With r2SCAN+rVV10, we obtain for Sc3Bi2Te (space group C2/m) a Sc 3d partial density of states at the Fermi level per eV per Sc atom of 0.67, a Bi 6s partial density of states at the Fermi level per eV per Bi atom of 0.003, a Bi 6p partial density of states at the Fermi level per eV per Bi atom of 0.071, a Te 5s partial density of states at the Fermi level per eV per Te atom of 0.003 and a Te 5p partial density of states at the Fermi level per eV per Te atom of 0.050.

Calculations on PtCuZn (space group P3m1, trigonal) with DFT (r2SCAN) yield a Pt 5d partial density of states at the Fermi level per eV per Pt atom of 0.20, a Cu 3d partial density of states at the Fermi level per eV per Cu atom of 0.082 and a Zn 3d partial density of states at the Fermi level per eV per Zn atom of 0.007.

Calculations on WSi (space group P213) with DFT (r2SCAN) yield a W 5d partial density of states at the Fermi level per eV per W atom of 0.86 and a Si 3p partial density of states at the Fermi level per eV per Si atom of 0.10.

With DFT (r2SCAN), we obtain for VPd6Hg (space group P4/mmm, tetragonal) a V 3d partial density of states at the Fermi level per eV per V atom of 0.84, a Pd 4d partial density of states at the Fermi level per eV per Pd atom of 0.59 and a Hg 5d partial density of states at the Fermi level per eV per Hg atom of 0.025.